Simulation summary

formula  space group  system  method  remark  result
amorphous SiO2 surface at a coverage of 4.1 OH per nm²  -  surface O atom (bonded to Si, and to Sn of the adsorbate; 0.3 Å below the adsorbate-free surface's top heavy atom; one of 2 alike) beside the adsorbed product of the step O-H* + O-SnBr3* → (O)2SnBr2* + HBr (earlier: SnBr4 binds at O-H and loses Br as HBr), coverage 0.69 per nm²  HSE06 ΔSCF on r2SCAN+rVV10 geometries  its lab check passed, but had no case like this; one small patch, and a learned potential made the glass; the surface is metastable, as it has a lower form; the product may have lower forms  BE(O 1s) relative to E_vac of the surface prior to adsorption (single-line experimental calibration) 537.66 eV; O 1s core-level shift with respect to the substrate line -0.51 eV
gaseous CCl4  -  name: carbon tetrachloride  G0W0@ωB97X-D3(BJ)//ωB97X-D3(BJ)  not checked against measurements  electron binding energy of occupied level 5, numbered downward from the highest with degenerate levels taken together 20.5 eV; electron binding energy of occupied level 6, numbered downward from the highest with degenerate levels taken together 25.9 eV; electron binding energy of occupied level 7, numbered downward from the highest with degenerate levels taken together 29.9 eV
o-hafnium(IV) oxide  Pca21  Ti atom occupying a Hf lattice site, charge -2, spin 1, about C1 symmetry, nucleus: Hf with 7 O at 2.06 to 2.28 Å, 3.51 Å from the atom with the most spin  DFT-HSE06  the electron may be partly the host's own  atomic spin population (Voronoi partitioning) 0.003 electrons; atomic d spin population ρ_d (PAW sphere) 0.002 electrons
indium zinc oxide (amorphous, 1 In per 2 Zn)  -  O atom (bonded to 2 In and 2 Zn; 2.69 Å from the defect) at an O vacancy with two H 4.1 and 4.2 Å away (charge 0; as two H on metals; the missing O was bonded to 4 In; the metals nearest to the vacant site are In at 2.3 Å, In at 2.6 Å, In at 2.6 Å, In at 2.8 Å and Zn at 3.0 Å)  HSE06 on r2SCAN geometries  such values missed their lab check; a learned potential made the glass  ¹⁷O NMR quadrupolar coupling parameter C_Q 3.72 MHz
(001) SnF4  -  reaction Sn(CF3COO)3* + F* + CF3COOH(g) → Sn(CF3COO)4* + HF(g) at a top Sn atom (originally bonded to 6 F), 1.65 nm² cell  HSE06-D3(BJ)//r2SCAN+rVV10  not checked against measurements; a state may be metastable  reaction energy of ligand uptake 0.12 eV
amorphous Al2O3/amorphous InGaZnO4 heterostructure  -  Al atom (bonded to 4 O at 1.74 to 1.79 Å; 2.2 Å from the defect's centre; 0.1 Å into the amorphous InGaZnO4 from the interface) at an O vacancy (charge 0; 0.2 Å into the amorphous InGaZnO4 from the interface) in a stack  PBEsol ΔSCF on HSE06 geometries  atoms' shifts narrowly missed their lab check; one small model of the interface; the frozen core made Al's shifts 12% off in test molecules  Al 2p core-level shift (CLS) referenced to the same atom in the defect-free cell 0.10 eV; Al 2p core-level shift in the initial-state approximation, with respect to the same atom in the absence of the defect 0.13 eV; final-state term of ΔE_B(Al 2p) relative to the same atom in the defect-free model -0.03 eV
CH3-terminated Si(111)  -  one impact of a neutral 50 eV Ar atom, incident along the normal, on a line that passes 1.03 Å from H 2.3 Å above the top and 1.30 Å from H 2.3 Å above the top, slab at 0 K, at the moment of the greatest force on the projectile  r2SCAN molecular dynamics  one trajectory, not a mean  net force on the projectile 40.5 eV/Å; projectile distance to the closest silicon atom 1.52 angstrom; kinetic energy carried by the projectile 10.76 eV
nickel disilicide (NiSi2)  Fm-3m  Zn atom occupying a Si lattice site  PBEsol on r2SCAN geometries  not checked against measurements  solution energy of Zn relative to bulk Zn and bulk Si -0.27 eV